orthorhombic InGaN$_2$(100) [wurtzite (11-20)]/trigonal SrMg$_2$Sb$_2$(0001) | r2SCAN+rVV10 | work of interfacial separation: 1.79 J/m² | shortest nearest-neighbor distance across the interface: 1.99 Å | interface dipole: 0.84 eV
ZrZn$_2$/AlN(10-10) interface | r2SCAN with HSE06 band edges (remark: this method failed its lab check) | Φ$_{Bn}$: 2.89 eV | Φ$_{Bp}$: 2.72 eV
δ-Ni$_2$Si(001)/monoclinic ZnWO$_4$(110) interface | r2SCAN+rVV10 with HSE06 band edges (remark: this method failed a lab check: a barrier's change between two metals on one substrate) | Φ$_{Bn}$: 0.59 eV | Φ$_{Bp}$: 3.76 eV
interface between Ir(001) and lithiophosphate-structured Li$_3$PO$_4$(110) | r2SCAN+rVV10 with HSE06 band edges | Φ$_{Bn}$: 4.86 eV